Simulation summary

the third transition state in the aqueous cleavage of the Zr-O bond of Zr(OSiH3)2(OH)-OSiH3 (a cluster model of a silicate of Zr) by F⁻ (3 further explicit waters, etchant at 1 mol/L, a path on which the metal first binds the new group; at this point: Zr-O breaks) was studied in ωB97M-V/SMD//B3LYP-D4, where its Zr-O Wiberg bond order (bond to the leaving group) equals 0.04, its IAO atomic charge at the Zr centre equals 1.77 e and its IAO charge on the leaving O equals -0.89 e.